Simulation summary

gaseous VCpF, name: (cyclopentadienyl)fluorovanadium
functional: ωB97M-V//ωB97X-D3(BJ)
V 3d weight in the hole orbital created by vertical ionization: 70 %
V 4s weight in the hole orbital created by vertical ionization: 20 %
F 2p weight in the hole orbital created by vertical ionization: 6 %
RMS radius of the orbital vacated by vertical ionization: 1.3 angstrom